DFT results

Task: estimate the r2SCAN+rVV10 result for the etch step CF3I(g) → CF3 (near the surface, with no covalent bond to it) + I (on 2 Ni) (CF3I breaking its C-I bond) on clean NiO(100) surface (in-plane supercell area: 1.38 nm2) (remark: a structure isn't fully relaxed; no Hubbard U).
Answer: zero-point correction to the activation barrier from the adsorbed state -0.04 eV and ΔZPE of the transition state relative to the separated reactants -0.02 eV

Task: estimate the PBE0-D3(BJ)/SMD//B3LYP-D4 result for Si(OH)2F–CH3 + HF·H3O⁺ (aqueous Si–C cleavage, low-k OSG cluster model) (3 additional explicit water molecules, 1 M preassociated etchant, associative pathway) (remark: this method missed its lab check).
Answer: maximum Gibbs energy rise from the reactants or any minimum to a later transition state at 25 °C 149.6 kJ mol⁻¹ and per-bond log10 TST rate (rate in s⁻¹) for 1 M preassociated etchant at T = 25 °C -13.4

Q: What does LAK on r2SCAN geometries give for an H atom (neighbours Zn at 1.75 Å (which has 3 O), Zn at 1.80 Å (3 O); nearest O at 2.70 and 2.79 Å) at an O vacancy holding one H (charge 0; as H on metal; the missing O was bonded to 1 In and 3 Zn; nearest metals Zn at 1.9 Å, Zn at 2.2 Å, Zn at 2.2 Å, In at 2.7 Å and Zn at 3.1 Å) in amorphous In-Zn-O with In:Zn = 1:5 (remark: not checked against measurements; a learned potential made the glass; it may ionize in a larger cell; this form is never the stable one in HSE06)?
A: The A_iso(¹H) is 21.7 MHz, the principal ¹H hyperfine coupling constant of least magnitude is 19.9 MHz, the middle eigenvalue of the ¹H hyperfine matrix (ordered by magnitude) is 20.0 MHz and the strongest principal hyperfine coupling to the hydrogen-1 nucleus is 25.1 MHz.

Task: estimate the transition-state theory on r2SCAN+rVV10 result for one HCl molecule in amorphous phase of TiSi2O6 (at one cell's bottleneck, in a ring of 2 Ti, 4 Si and 6 O atoms, centred 1.8 Å from the nearest atom of the undisturbed glass, closest contact H to O 2.14 Å) (remark: not checked against measurements; a learned potential made the glass; may hold only below about 10^5 Pa; for the intact gas, which may also react with the glass; uncertain by an order of magnitude or more; a real film may be far more permeable).
Answer: log₁₀[P/(mol m⁻¹ s⁻¹ Pa⁻¹)] (that cell, dilute gas, 25 °C) -39.7

Task: estimate the LAK on r2SCAN geometries result for BP (F-43m) with C on 3.12% of the B sites (1.3×10²¹ cm⁻³) (periodic array of neutral dopants, at the undoped r2SCAN lattice, no spin-orbit coupling) (remark: not checked against measurements; the Fermi level is uncertain).
Answer: EF relative to the CB edge 0.210 eV

Q: What does rev-vdW-DF2 give for the reaction SiH2Cl2* → SiH2Cl* + Cl* on Si-terminated NbSi2(10-12) precovered with 7.8 CH3 per nm² (1.53 nm² cell) (remark: the surface itself rearranges; the layer rearranges into a higher form than its reference, and a lower one may exist; may include a further rebuilding of the surface)?
A: The stretched Cl-Si bond length in the TS geometry (bond breaking) is 2.58 Å, the ν‡ (magnitude of the imaginary frequency, fixed slab) is 34 cm⁻¹, the net Bader charge on the adsorbate in the activated complex is -1.00 e and the ZPVE correction to the forward barrier height is -0.06 eV.

Q: What does r2SCAN on HSE06 geometries give for Ti on Zr's site next to a vacancy of O in monoclinic ZrO2 (P21/c) (charge +1, spin 1/2, on the O site with 3 Zr at a mean 2.09 Å, about C1 symmetry)?
A: The spin population summed over all O atoms is 0.12 electrons, the spin population summed over all Ti atoms is 0.81 electrons and the spin population summed over all Zr atoms is 0.07 electrons.

Task: estimate the PBEsol on r2SCAN geometries result for an extra Sb atom in amorphous Ru80P20 (relaxed from the largest voids, mean over sites) (remark: not checked against measurements; a learned potential made the glass).
Answer: solution energy with bulk antimony as the reference state 0.86 eV

Task: estimate the r2SCAN result for the Re_W–H_i complex in 2H-Se2W (2H polytype, at the measured lattice, charge +1, C2v symmetry, atom: the defect's H, with 2 W and 1 Re as neighbours).
Answer: maximum eigenvalue of the atom's 3×3 on-site Hessian block (all other atoms frozen) 7.55 eV/Å², self-force constant along the middle principal axis with the rest of the lattice frozen 4.76 eV/Å², on-site IFC (softest axis, other atoms fixed) 2.65 eV/Å² and H − D isotopic difference in harmonic zero-point vibrational energy (ZPVE) 62 meV

Q: What does r2SCAN ΔSCF on r2SCAN+rVV10 geometries give for a C atom (in C6H16NSi; bonded to 3 H and C; one of 4 alike) of reacted SiH3(NiPr2) (split into C6H16NSi (on Cu) and H (on Cu)) on bare Cu(100) (coverage 0.99 per nm²) (remark: not checked against measurements; other products may be lower; the hole is probably overscreened in this small cell; a charge-transfer final state, so the main line may lie higher)?
A: The C 1s CLS (reference: C bonded to 3 H and C in SiH3(NiPr2) gas, adsorbate-free surface WF added) is -0.75 eV and the final-state term of the C 1s CLS (ref. C bound to 3 H and C in SiH3(NiPr2) gas, adsorbate-free surface WF added) is -1.33 eV.

Task: estimate the PBEsol result for a 6-atom Re cluster on monolayer MoSe2 (unreacted with the surface) (remark: the same calculation in r2SCAN+rVV10 missed its lab check).
Answer: heaped or upright form energy, taken relative to the flat-lying form -3.34 eV

Task: estimate the r2SCAN with semicore states result for an O atom (bonded to 3 In and 1 Zn at 1.93 to 2.55 Å) in amorphous In-Zn-O with In:Zn = 2:1 (pristine structure from quench run 3) (remark: such values missed their lab check; a learned potential made the glass).
Answer: electric quadrupole coupling constant C_Q of the O-17 nucleus 3.04 MHz